Simulation summary

We ran PBEsol ΔSCF on r2SCAN+rVV10 geometries on a surface Ir atom (bonded to 9 Ir, and to O of the adsorbate; 0.1 Å above the adsorbate-free surface's top heavy atom; one of 3 alike) beside the adsorbed product of the step OH* → O* + H* (earlier: OH is adsorbed alone) on clean Ir(111) (coverage 0.98 per nm²) (remark: the product may have lower forms) and found that its Ir 4f7/2 BE (vs. EF, one-point calibration to experiment) is 60.60 eV and its Ir 4f7/2 CLS relative to the substrate component is -0.21 eV.